{"compound": "ilmenite sodium bismuthate", "method": "Kwant, on bands from HSE06 with spin-orbit coupling", "remark": "or less, for an indirect gap, without phonons", "peak forward tunnelling current [log₁₀ of A/cm²]": -6}
{"compound": "Hf2FeSi2", "space_group": "C2/m", "method": "r²SCAN", "largest atomic moment [μB]": 1.52, "magnetisation [T]": 0.00, "size of the spin polarisation at Fermi level [%]": 0.00, "lead of parallel spins over the best other order [meV per magnetic atom]": -67}
{"compound": "chalcopyrite silver aluminum telluride", "method": "TASK", "calculated excess of the least direct gap over the band gap in TASK [eV]": 0.00}
{"compound": "strontium hexagallate (SrGa12O19)", "space_group": "P6_3mc", "method": "r²SCAN", "bulk modulus [GPa]": 189}